missing O atom near the interface of amorphous Al2O3 with amorphous In3GaZn2O8, a-In3GaZn2O8 side, 0.6 Å from interface 2, local coordination 1 Al + 1 Ga + 1 In; TASK (remark: one site in one model; shallow levels aren't counted; a lower structure may be missing); equilibrium charge state for EF = E_VBM of a-In3GaZn2O8: 2 e; most stable charge state when EF lies at the CBM of a-In3GaZn2O8: 0.00 e
amorphous InGaZnO4 (cooled at 3 K/ps), O atom (bonded to 1 In, 1 Ga and 1 Zn; 2.76 Å from the defect) at an O vacancy holding two H (charge 0; as two H on metals; the missing O was bonded to 1 In, 1 Ga and 2 Zn; nearest metals Ga at 1.9 Å, Zn at 2.2 Å, In at 2.4 Å, Zn at 2.5 Å and Ga at 3.5 Å); DFT-r2SCAN (remark: not checked against measurements; a learned potential made the glass; with the core hole its sign may differ); O 1s binding energy shift in the initial-state approximation, relative to the O mean in the pristine film: -0.41 eV; initial-state ΔBE(O 1s) vs. the same atom without the defect: -0.12 eV
methylated a-SiO2 representing SiOCH, with surface densities of 2.8 nm⁻² for Si-CH3 and 1.4 nm⁻² for OH, reaction O-H* + RuCpEt(CO)2 → O-RuEt(CO)2* + CpH (RuCpEt(CO)2 = dicarbonyl(cyclopentadienyl)(ethyl)ruthenium) at a full inhibitor layer of acetic acid (bound by AcOH + OH* → C2H3O2* + H2O; 0.7 per nm²), 1.45 nm² supercell; optB88-vdW//r²SCAN+rVV10 (remark: not checked against measurements; one patch of a glass that a learned potential made; the slab may have a lower form); ΔETS (vs. separated reactants): 0.88 eV; ETS − EIS, with the adsorbed state as initial state (IS): 1.63 eV; shift of the transition-state energy by the inhibitor, inhibited less uninhibited surface, each at its best site: 0.62 eV; ΔE, separated reactants → adsorbed products: 0.57 eV; ΔE, separated reactants → separated products: 1.68 eV
gaseous EtCpH, name: 1-ethylcyclopentadiene; binary-encounter-Bethe (BEB) theory on Hartree-Fock orbitals with an ωB97M-V threshold; maximum total electron ionization cross section σ_max: 16.5 Å²
SiO2 on the {0001} faces of 4H-SiC, C atom (bonded to 1 N at 1.54 Å and 3 Si at 1.90 to 1.94 Å; bonded to the added N; 3.7 Å into the 4H-SiC from the interface at the Si face (0001) of 4H-SiC) at a C vacancy with 3 N in place of 3 Si beside it (charge -3; 3.8 Å into the 4H-SiC from the interface at the Si face (0001) of 4H-SiC) in a stack; PBEsol ΔSCF on HSE06 geometries (remark: atoms' shifts narrowly missed their lab check; one small model of the interface; includes a wider rearrangement of the stack; atoms move off their sites); C 1s core-level shift (CLS) referenced to the average binding energy inside the 4H-SiC with the defect absent: 0.30 eV; C 1s ΔBE (initial-state part, ref. mean BE inside 4H-SiC without the defect): 0.32 eV; final-state (FS) part of the carbon 1s photoemission line shift from the interior average of the 4H-SiC in the absence of the defect: -0.02 eV
zinc- and zirconium-codoped wurtzite AlN, with 16.7% and 16.7% of cation sites occupied, respectively, (0001) film, εxx = εyy = 0%, single SQS cell (Al32Zn8Zr8N48), single ferroelectric domain; DFT-PBEsol (remark: not checked against measurements); piezoelectric tensor component e33: 2.22 C/m²; piezoelectric tensor component e31: -0.71 C/m²; piezoelectric tensor component e15: -0.34 C/m²; substrate-clamped piezoelectric coefficient (e31,f): -1.83 C/m²
isolated neutral Ti–As diatomic system, energy: CM frame, scattering: classical, potential: repulsive part, state: lowest found; scalar-relativistic MP2 (remark: not checked against measurements; less sure, as one determinant describes the pair poorly); elastic momentum-transfer cross section Qm at 100 eV: 3.79 Å²; elastic momentum-transfer cross section Qm at 300 eV: 2.30 Å²; elastic momentum-transfer cross section Qm at 1000 eV: 1.15 Å²; elastic momentum-transfer cross section Qm at 3000 eV: 0.577 Å²
Mo in place of one Si atom 5.3 Å below the Si-terminated ZrSi2(021) surface, axes c < a < b, Mo relaxes off the site; rev-vdW-DF2; height h of Mo above the top atoms of the bare surface: -3.58 Å; Mo displacement from the ideal lattice site: 1.71 Å; d_min(Mo–Si): 2.33 Å; q_Bader(Mo): -0.52 e; greatest distance moved by a host atom: 0.35 Å
clean Rh(111) surface, surface Rh atom (bonded to H and 9 Rh, and to Si of the adsorbate; 0.1 Å above the adsorbate-free surface's top heavy atom) beside intact adsorbed SiH(NMe2)3, 1.01 nm⁻² coverage; RPBE ΔSCF on r²SCAN+rVV10 geometries (remark: its lab check passed, but had no case like this; partly dissociated, with a bond stretched by over 18%; at best metastable, as a reacted form is lower); Rh 3d5/2 binding energy (referenced to the Fermi level, calibrated to one measured line): 307.16 eV; EB(Rh 3d5/2) − EB(substrate Rh 3d5/2): -0.06 eV
Mo(NH2)F3 on β-Mo2N(001) with both Mo and N atoms in the terminating layer; rev-vdW-DF2 (remark: this method missed its lab check); formation energy relative to Mo(s), HF(g), NH3(g) and H2(g): -5.00 eV
initially bare InP(110), after adsorbing 0.7 HF per nm², 1.47 nm² cell; RPBE//r²SCAN+rVV10 (remark: r2SCAN+rVV10 missed its lab check on level shifts); vacuum level shift relative to the unmodified surface, referenced to the electrostatic potential deep in the slab: 0.26 eV
cubic PtAl [P2_13, No. 198], isolated [111] nanowire with a diameter of 1.18 nm, made, 64 atoms/cell, cell formula Al32Pt32, 300 K, I ∥ wire axis; PBEsol + non-self-consistent spin-orbit coupling on rescaled r²SCAN geometries (remark: not checked against measurements; the k-mesh may miscount a channel); ballistic conductance: 2.75 G₀; ballistic conductance per unit cross-sectional area: 0.194 ×10¹⁵ S/m²; per-area ballistic conductance ratio (G/A)/(G/A)_bulk: 0.960; conductivity relative to bulk at the same constant relaxation time: 0.366
(0001) surface of LaF3, reaction La* + 3 F* + 2 Hhfac(g) → La vacancy + LaF(hfac)2(g) + 2 HF(g) at a top La atom (originally bonded to 9 F), 1.33 nm² surface cell; rev-vdW-DF2//r²SCAN+rVV10 (remark: r2SCAN+rVV10 missed its lab check on which materials etch); overall reaction energy per atom removed: 4.57 eV
gas-phase dissociative ionization e⁻ + C2HF3 → CHF=CF + F⁺ + 2 e⁻, parent molecule: trifluoroethylene; ωB97M-V//ωB97X-D3(BJ); reaction threshold energy from thermochemistry at 0 K: 22.97 eV
Ru(EtCp)2 adsorbed on TiN(111), with a full layer of O in the places of the next N, and H on one O in three, non-dissociative adsorption, θ = 0.62 nm⁻²; vdW-DF2 (remark: not checked against measurements; an idealized termination); E_ads (negative for stable adsorption): -1.00 eV
gas-phase reaction B(NMe2)(OH)2 → B(NMe2)(OH) + OH; PBE0-D3(BJ) (remark: not checked against measurements); enthalpy of bond dissociation at 298 K: 578.7 kJ mol⁻¹; molar reaction entropy Δ_rS_m at 298 K and 1 bar: 161 J/(mol K)